DFT results

clean monoclinic HfO$_2$($\bar{1}$11) surface, O atom (in ClOS; bonded to S, and to Hf of the surface) of reacted SOCl2 (split into ClOS (on Hf and O) and Cl (on Hf)), coverage 0.76 per nm² by r2SCAN+rVV10 (remark: other products may be lower) => bond length O-S 1.46 Å, bond length O-Hf (to the surface) 2.39 Å, height above the adsorbate-free surface's top heavy atom 1.0 Å